DFT results

r2SCAN+rVV10 predicts that the band of the O-H stretch of weakly hydrogen-bonded OH bonded to Si (the higher in wavenumber of 2 such; one mode per cell) at the reacting site before the step O-HfI3* + NH3 → O-HfI2(NH2)* + HI (earlier: HfI4 binds at O-H and loses I as HI) on SiO2(101) (α-cristobalite, 4.9 single silanols/nm²) (lateral cell size 1.6 nm²) (remark: not checked against measurements) has an infrared band strength per cell for out-of-plane polarisation of 2.4 km/mol.